First-principles data

Within r2SCAN, a chlorine atom occupying an oxygen lattice site in α-Al2O3 (space group R-3c, No. 167) (in the q = +1 charge state) is found to have an on-site force constant of Cl (softest direction) of 10.0 eV/Å², an on-site force constant of Cl (intermediate direction) of 22.1 eV/Å² and an on-site force constant of Cl (stiffest direction) of 30.5 eV/Å². A substitutional chlorine dopant in diamond (C) (+2 charge state with 1 unpaired e⁻) was studied in r2SCAN, where its on-site force constant of Cl (softest direction) equals 26.9 eV/Å², its on-site force constant of Cl (intermediate direction) equals 30.6 eV/Å² and its on-site force constant of Cl (stiffest direction) equals 30.6 eV/Å². Cl on As's site in zinc-blende GaAs (space group F-43m) (charge +2) was studied in HSE06 (remark: rough, as a distortion around the defect is nearly unstable), where its on-site force constant of Cl (in any direction) equals 1.7 eV/Å².